First-principles data

Mg2Pd (space group Fd-3m)
functional: r2SCAN+rVV10
crystal density: 4.78 g/cm^3
ΔE vs. competing phases: -5 meV atom⁻¹
cohesive energy: 3.20 eV/atom
total DOS at the Fermi energy: 0.37 per eV per atom

L12 YPt3 (space group Pm-3m), (211) surface
functional: r2SCAN meta-GGA
surface energy σ: 1.89 J m⁻²

Pu3Al (space group Pm-3m), (100) facet
functional: r2SCAN meta-GGA
surface energy σ: 1.23 J m⁻²

CaNi2Si (space group P63/mmc)
functional: r2SCAN meta-GGA
current spin polarization (I_maj − I_min)/(I_maj + I_min): 0.00 %
ħω_p (minimum over directions): 2.42 eV
ωp (maximum over directions): 6.34 eV
ρ × λ: 10.7 10⁻¹⁶ Ω m²
best-axis ρλ product: 7.8 10⁻¹⁶ Ω m²
resistivity–mean free path product along the least favorable axis: 40.1 10⁻¹⁶ Ω m²

In4GeS4 (space group Pa-3), (111) facet
functional: r2SCAN meta-GGA
surface energy σ: 0.58 J m⁻²

CaZn5 (space group P6/mmm)
functional: r2SCAN meta-GGA
computed E_gap: 0.00 eV

La3Au3Sb4 (space group I-43d), temperature: 900, bands: hse06
functional: Boltzmann transport with scattering in proportion to the density of states (r2SCAN's bands fitted to HSE06's, with spin-orbit coupling)
Seebeck coefficient S at 900 K and zero doping for a scattering rate proportional to the density of states: -428 μV/K

Tl2Se (space group P31m)
functional: HSE06+D3
magnetization M: 0.00 μB per atom

Ho6HgSe4 (space group Cmcm)
functional: Meep, on r2SCAN
wire-grid polarisation extinction ratio for 365 nm light: 13.3 dB
transmission of the wire grid at 365 nm: 64 %

fergusonite GdNbO4
functional: r2SCAN meta-GGA
cell volume per atom: 12.7 Å^3/atom

Hf3Ge (space group P42/n)
functional: r2SCAN meta-GGA
width of the hyperbolic energy window: 0.00 eV
C* (CIE L*C*h): 5
lightness in CIE L*a*b* colour space: 76
a*: 1
b* (yellowness/blueness): 5
smallest principal plasma frequency ħω_p: 1.28 eV

CaAgSn (space group P-6m2)
functional: r2SCAN meta-GGA
shear modulus G: 34 GPa
Young modulus: 83 GPa

SrNi2As2 (space group I4/mmm)
functional: r2SCAN meta-GGA
cell volume per atom: 18.3 Å^3/atom

La3Ge7 (space group Cmmm)
functional: r2SCAN meta-GGA
median-to-maximum ratio of the plasma frequencies along the three principal axes: 0.97
solar absorption efficiency of a flat surface: 36 %
light transmittance τv of a layer of thickness 10 nm under daylight illumination: 27 %
plasmonic figure of merit −ε′/ε″ at 633 nm: 0.32
power reflection coefficient at 633 nm: 61 %
polarization contrast in reflectance at 633 nm: 16 points

ordered BeSe0.5S0.5 (space group P-4m2)
functional: Boltzmann equation in the hybrid HSE06
relative coherence contribution to the lattice thermal conductivity at 300 K (BTE, HSE06): 0.08 %
κ_lat anisotropy (most conductive over least conductive direction) at T = 300 K in HSE06: 1.39
lowest principal lattice thermal conductivity κ_lat at T = 300 K with the HSE06 hybrid functional: 66.74 W/(m K)
average frequency-normalised phonon broadening at 300 K at the HSE06 level: 0.2 %
orientationally averaged κph at T = 300 K from the BTE with HSE06 force constants: 84.21 W/(m K)

MgHgCd2S4 (space group I-42m)
functional: r2SCAN meta-GGA
electronic contribution to the dielectric constant from r2SCAN: 5.49

α-MnMoO4-type CrVO4 (space group C2/m)
functional: Meep, on r2SCAN with the gap of HSE06
extinction ratio of the wire-grid polarizer at 365 nm: 0.5 dB
optical transmittance of the wire grid at a wavelength of 365 nm: 96 %

Cs2Ti5O11 (space group C2/m), gap: own, wavelength: 589, thickness: 500
functional: r2SCAN with independent particles and r2SCANh's gap, where absorption reaches 1 per μm
remark: by direct transitions alone, 0.04 eV above the indirect gap
E(α = 1 μm⁻¹): 4.43 eV

Ag2MgSiTe4 (space group I-42m), temperature: 300
functional: HSE06 hybrid DFT
lattice thermal conductivity along the c axis at 300 K (BTE, HSE06): 1.17 W/(m K)

Sr2CeO4 (space group Pbam)
functional: AMSET without the carriers' screening of phonons (r2SCAN's bands fitted to HSE06's, with spin-orbit coupling)
relative contribution of polar optical phonons to electron scattering in the pure crystal at 900 K: 90 %
AMSET n-type PF_best/PF_worst at 900 K and the optimal doping for the best axis: 40.9
maximum n-type power factor along the best axis at 900 K (AMSET): 1.0 μW/(cm K²)
AMSET n-type conductivity at 900 K for n = 10¹⁹ cm⁻³: 0.00 S/cm
AMSET-calculated mobility at 900 K for an electron concentration of 10¹⁹ cm⁻³: 0.0 cm²/Vs

ZrGeO4 (space group I41/amd)
functional: HSE06 hybrid DFT
computed smallest direct gap: 6.24 eV

Cr7(PO4)6 (space group P-1)
functional: r2SCAN+U
crystal density: 3.83 g/cm^3
ΔE vs. competing phases: 9 meV atom⁻¹

TbFe6Sn6 (space group Cmcm)
functional: r2SCAN meta-GGA
shear modulus G: 66 GPa
Young modulus: 163 GPa

YMg2O3 (space group Immm)
functional: r2SCAN meta-GGA
bulk modulus: 142 GPa

α-Ta5Si3 (space group I4/mcm), (211) surface
functional: r2SCAN meta-GGA
surface energy σ: 2.52 J m⁻²

RbEr2CuS4 (space group Cmcm)
functional: r2SCAN meta-GGA
lattice thermal conductivity along the a axis at 300 K from the Boltzmann transport equation with r2SCAN: 4.95 W/(m K)
κph(300 K) parallel to b from the Peierls–Boltzmann equation at the r²SCAN level: 2.49 W/(m K)
lattice thermal conductivity along the c axis at 300 K (BTE, r2SCAN): 2.67 W/(m K)
κ-weighted median phonon MFP (r2SCAN, BTE, 300 K): 38.6 nm
isotropic average of the lattice thermal conductivity tensor at 300 K without isotopic disorder (phonon Boltzmann equation, r2SCAN meta-GGA): 3.41 W/(m K)
proportion of heat-carrying phonon scattering due to four-phonon interactions in an r2SCAN BTE calculation at 300 K: 11.7 %

MgCd4O5 (space group I-4), (110) surface
functional: r2SCAN+rVV10
surface energy σ: 1.40 J m⁻²

HfMoO4 (space group Cmmm)
functional: r2SCAN meta-GGA
cell volume per atom: 12.0 Å^3/atom

cubic Ca2Si
functional: r2SCAN meta-GGA
cell volume per atom: 30.6 Å^3/atom

Pr2TiO5 (space group Pnma)
functional: r2SCAN meta-GGA
crystal density: 5.60 g/cm^3
ΔE vs. competing phases: -22 meV atom⁻¹

Pd4Cu5Sb (space group P-1), (201) surface
functional: r2SCAN meta-GGA
vacuum work function: 4.79 eV

Co3Pd4 (space group C2/m)
functional: DFT (PBEsol)
shear modulus G: 76 GPa
Young modulus: 204 GPa